First-principles data

Compound; Space group; Theory; Net moment [μB/atom]
KSr3NbO6; R-3c, no. 167; r²SCAN; 0.00